| Crystal | Space group | Case | Theory | Density of states within about 0.4 eV of the Fermi energy [states/eV per atom] |
|---|---|---|---|---|
| pentaniobium trisilicide | Fmmm | - | HISS | 0.295 |
| Pd7ScSr2P3 | I-4m2 | neutral phosphorus vacancy (V_P) (4-fold site), 26-atom cell | HSE06 hybrid DFT | 0.325 |